Compound, Symmetry, System, Functional, Result
A15 V3Al, -, +1.5% uniaxial strain parallel to [110], optB86b-vdW, "D(E) averaged from about 0.2 eV below to about 0.2 eV above EF 1.656 states/eV per atom; maximum site-projected spin moment 0.000 μ_B; strain energy Es -3.385 meV per atom; σ (uniaxial, tension positive) 0.321 GPa"
tetragonal In3GaN4, "I-42m, #121", "biaxial ε∥ = +2%, (001) plane", HSE06, calculated band gap 0.83 eV
rhombohedral SnPS3, "R-3, #148", -2% uniaxial strain parallel to [11-20], rVV10, "strain energy Es 0.227 meV per atom; σ (uniaxial, tension positive) -0.155 GPa"
tetragonal GaAl2P3, "I-4m2, #119", "biaxial ε∥ = +2%, (001) plane", r2SCAN, strain energy Es 6.908 meV per atom; avg. in-plane stress (+ = tension) 2.706 GPa